First-principles data

Formula & Space group & Functional & Result \\
\hline
Mg6S4TeSe & P3 & GGA-PBEsol & volumetric mass density 2.700 g/cm^3; nearest-neighbor distance averaged over all atoms 2.478 angstrom; a-axis length 7.178 angstrom; c-axis lattice parameter 6.626 angstrom; mean interatomic distance between selenium and its 4 nearest neighbouring atoms 2.546 angstrom; mean interatomic distance between tellurium and its 4 nearest neighbouring atoms 2.756 angstrom \\
NiPtSi & #189 & GGA-PBEsol & volumetric mass density 12.10 g/cm^3; nearest-neighbor distance averaged over all atoms 2.387 angstrom; a-axis length 6.441 angstrom; c-axis lattice parameter 3.230 angstrom; mean interatomic distance between platinum and its 4 nearest neighbouring atoms 2.379 angstrom; mean interatomic distance between nickel and its 4 nearest neighbouring atoms 2.548 angstrom \\
TiSi3O8 & P-4 & GGA-PBEsol & volumetric mass density 2.069 g/cm^3; nearest-neighbor distance averaged over all atoms 1.638 angstrom; a-axis length 5.213 angstrom; c-axis lattice parameter 7.682 angstrom; mean interatomic distance between silicon and its 4 nearest neighbouring atoms 1.625 angstrom; mean interatomic distance between titanium and its 4 nearest neighbouring atoms 1.794 angstrom \\
SiGe$_{2}$C$_{5}$ & #121 & GGA-PBEsol & volumetric mass density 4.974 g/cm^3; nearest-neighbor distance averaged over all atoms 1.734 angstrom; a-axis length 4.275 angstrom; c-axis lattice parameter 8.526 angstrom; mean interatomic distance between silicon and its 4 nearest neighbouring atoms 1.940 angstrom; mean interatomic distance between carbon and its 4 nearest neighbouring atoms 1.809 angstrom \\
CdMgAlGa$_{3}$O$_{8}$ & #160 & GGA-PBEsol & volumetric mass density 5.543 g/cm^3; nearest-neighbor distance averaged over all atoms 1.968 angstrom; a-axis length 5.990 angstrom; c-axis lattice parameter 14.48 angstrom; mean interatomic distance between gallium and its 6 nearest neighbouring atoms 2.005 angstrom; mean interatomic distance between aluminum and its 6 nearest neighbouring atoms 1.941 angstrom \\
Pb4SeS3 & Pm-3m & GGA-PBE & volumetric mass density 7.460 g/cm^3; nearest-neighbor distance averaged over all atoms 3.034 angstrom; a-axis length 6.068 angstrom; mean interatomic distance between sulfur and its 6 nearest neighbouring atoms 3.034 angstrom; mean interatomic distance between selenium and its 6 nearest neighbouring atoms 3.034 angstrom \\
Si$_{4}$SnGe$_{3}$ & #215 & r²SCAN & volumetric mass density 4.101 g/cm^3; nearest-neighbor distance averaged over all atoms 2.440 angstrom; a-axis length 5.665 angstrom; mean interatomic distance between tin and its 4 nearest neighbouring atoms 2.539 angstrom; mean interatomic distance between germanium and its 4 nearest neighbouring atoms 2.425 angstrom \\
AlB$_{3}$N$_{2}$P$_{2}$ & #11 & r²SCAN+D3(BJ) & volumetric mass density 2.349 g/cm^3; nearest-neighbor distance averaged over all atoms 1.712 angstrom; a-axis length 5.030 angstrom; b-axis lattice constant 2.978 angstrom; c-axis lattice parameter 14.18 angstrom; conventional unit-cell parameter β 96.10 ° \\
Pb$_{3}$Hf$_{2}$TiO$_{9}$ & #156 & GGA-PBEsol & volumetric mass density 9.643 g/cm^3; nearest-neighbor distance averaged over all atoms 2.077 angstrom; a-axis length 5.724 angstrom; mean interatomic distance between hafnium and its 6 nearest neighbouring atoms 2.072 angstrom \\
Ti$_{2}$PdNiSi$_{2}$ & #26 & GGA-PBE & volumetric mass density 6.230 g/cm^3; nearest-neighbor distance averaged over all atoms 2.436 angstrom; a-axis length 3.719 angstrom; b-axis lattice constant 7.247 angstrom; c-axis lattice parameter 6.270 angstrom; mean interatomic distance between palladium and its 12 nearest neighbouring atoms 2.716 angstrom \\
FeAlGaF$_{9}$ & #156 & GGA-PBE & volumetric mass density 3.285 g/cm^3; nearest-neighbor distance averaged over all atoms 1.865 angstrom; a-axis length 5.358 angstrom; c-axis lattice parameter 6.578 angstrom; mean interatomic distance between aluminum and its 6 nearest neighbouring atoms 1.828 angstrom; mean interatomic distance between gallium and its 6 nearest neighbouring atoms 1.914 angstrom \\
Ga$_{6}$PN$_{5}$ & #157 & GGA-PBEsol & volumetric mass density 5.710 g/cm^3; nearest-neighbor distance averaged over all atoms 1.983 angstrom; a-axis length 5.701 angstrom; c-axis lattice parameter 5.365 angstrom; mean interatomic distance between nitrogen and its 4 nearest neighbouring atoms 1.972 angstrom; mean interatomic distance between phosphorus and its 4 nearest neighbouring atoms 2.275 angstrom \\
Al$_{4}$GaB$_{7}$N$_{12}$ & #156 & GGA-PBEsol & volumetric mass density 3.733 g/cm^3; nearest-neighbor distance averaged over all atoms 1.619 angstrom; a-axis length 5.612 angstrom; c-axis lattice parameter 6.873 angstrom; mean interatomic distance between boron and its 4 nearest neighbouring atoms 1.651 angstrom; mean interatomic distance between gallium and its 4 nearest neighbouring atoms 1.866 angstrom \\
Fe$_{2}$CoRh & #225 & GGA-PBEsol & volumetric mass density 9.419 g/cm^3; nearest-neighbor distance averaged over all atoms 2.502 angstrom; a-axis length 5.778 angstrom; mean interatomic distance between rhodium and its 8 nearest neighbouring atoms 2.502 angstrom; mean interatomic distance between cobalt and its 8 nearest neighbouring atoms 2.502 angstrom \\
Y$_{4}$In$_{3}$Cu & #229 & r²SCAN & volumetric mass density 6.244 g/cm^3; nearest-neighbor distance averaged over all atoms 3.207 angstrom; a-axis length 7.406 angstrom; mean interatomic distance between copper and its 8 nearest neighbouring atoms 3.207 angstrom; mean interatomic distance between indium and its 8 nearest neighbouring atoms 3.207 angstrom \\
monoclinic InGaAl2O6 & No. 8 & GGA-PBEsol & volumetric mass density 5.335 g/cm^3; nearest-neighbor distance averaged over all atoms 1.881 angstrom; a-axis length 11.56 angstrom; b-axis lattice constant 3.015 angstrom; c-axis lattice parameter 6.196 angstrom; conventional unit-cell parameter β 105.3 ° \\
Hf$_{2}$MoWO$_{10}$ & #8 & r²SCAN & volumetric mass density 6.990 g/cm^3; nearest-neighbor distance averaged over all atoms 1.880 angstrom; a-axis length 7.818 angstrom; b-axis lattice constant 7.539 angstrom; c-axis lattice parameter 7.098 angstrom; conventional unit-cell parameter β 115.2 ° \\
CsSnIBr$_{2}$ & #123 & r²SCAN & volumetric mass density 4.179 g/cm^3; nearest-neighbor distance averaged over all atoms 3.206 angstrom; a-axis length 5.846 angstrom; c-axis lattice parameter 6.258 angstrom; mean interatomic distance between iodine and its 2 nearest neighbouring atoms 3.129 angstrom; mean interatomic distance between bromine and its 2 nearest neighbouring atoms 2.923 angstrom \\
ZrHf$_{2}$GeO$_{8}$ & #25 & r²SCAN & volumetric mass density 4.669 g/cm^3; nearest-neighbor distance averaged over all atoms 1.902 angstrom; a-axis length 3.923 angstrom; b-axis lattice constant 6.309 angstrom; c-axis lattice parameter 9.324 angstrom; mean interatomic distance between hafnium and its 5 nearest neighbouring atoms 2.011 angstrom \\
AlGaN$_{2}$ & #8 & GGA-PBE & volumetric mass density 4.627 g/cm^3; nearest-neighbor distance averaged over all atoms 1.917 angstrom; a-axis length 5.493 angstrom; b-axis lattice constant 9.510 angstrom; c-axis lattice parameter 5.140 angstrom; conventional unit-cell parameter β 90.00 ° \\
SnPb$_{3}$SeS$_{3}$ & #221 & GGA-PBE & volumetric mass density 6.952 g/cm^3; nearest-neighbor distance averaged over all atoms 3.012 angstrom; a-axis length 6.024 angstrom; mean interatomic distance between lead and its 6 nearest neighbouring atoms 3.012 angstrom; mean interatomic distance between tin and its 6 nearest neighbouring atoms 3.012 angstrom \\
W$_{4}$Co$_{4}$B$_{2}$AsP & #6 & GGA-PBEsol & volumetric mass density 13.46 g/cm^3; nearest-neighbor distance averaged over all atoms 2.231 angstrom; a-axis length 5.917 angstrom; b-axis lattice constant 3.402 angstrom; c-axis lattice parameter 6.734 angstrom; conventional unit-cell parameter β 90.17 ° \\
Si$_{2}$GeC & #115 & r²SCAN & volumetric mass density 3.879 g/cm^3; nearest-neighbor distance averaged over all atoms 2.075 angstrom; mean interatomic distance between germanium and its 4 nearest neighbouring atoms 2.298 angstrom; mean interatomic distance between carbon and its 4 nearest neighbouring atoms 2.001 angstrom \\
Sr$_{5}$CaSnGeO$_{2}$ & #38 & GGA-PBEsol & volumetric mass density 4.669 g/cm^3; nearest-neighbor distance averaged over all atoms 2.654 angstrom; a-axis length 5.041 angstrom; b-axis lattice constant 9.821 angstrom; c-axis lattice parameter 10.08 angstrom; mean interatomic distance between strontium and its 2 nearest neighbouring atoms 2.532 angstrom \\